First-principles data

At the DFT (LDA) level, VNbW2C2 (Pm) (remark: doubtful: it includes the strain energy of another functional's geometry) shows a formation energy of -0.33 eV/atom.